DFT (LDA) predicts that rhombohedral Cd4SnS5 (space group R-3m, No. 166) has a computed bandgap energy of 0.00 eV.